DFT results

When Sn₃S₂Se₄ (P3m1, no. 156) is calculated with sX-LDA, the calculated band gap is 1.1 eV.